Computed values

compound & symmetry & functional & remark & ΔHf [eV per atom] & experimental value \\
\hline
Al3As3InSb & Cm & DFT-PBEsol & - & -0.28 & - \\
Ag2AlInCl8 & P-1 & DFT-PBE & doubtful: it includes the strain energy of another functional's geometry & -1.02 & - \\
wurtzite cadmium oxide & P63mc & DFT-PBEsol & - & -1.02 & CdO (NaCl structure, Fm-3m): formation enthalpy = -61 kcal/mol \\
tetragonal double perovskite GaO6SbSr2 & - & WC & doubtful: it includes the strain energy of another functional's geometry & -2.28 & - \\
Pb2SSe & P3m1 & PBE+rVV10L & doubtful: it includes the strain energy of another functional's geometry & -0.44 & - \\
hexagonal niobium disilicide & - & DFT (LDA) & doubtful: it includes the strain energy of another functional's geometry & -0.64 & formation enthalpy = -138.2 kJ/mol \\
LaAl2GaO6 & R3 & DFT (r2SCAN) & - & -2.99 & - \\
Ru2GeSi & P21 & MACE-MPA-0 (machine-learned potential) & - & -0.47 & - \\
HLaO & P4/nmm & DFT (LDA) & doubtful: it includes the strain energy of another functional's geometry & -2.36 & - \\
Ge6Si & C2/m & DFT-PBE & - & 0.01 & - \\
GeO8Si2Sn & P1 & SCAN & doubtful: it includes the strain energy of another functional's geometry & -2.30 & - \\
Pb3SiGe4 & P-43m & PET-OMat-S (machine-learned potential) & - & 0.24 & - \\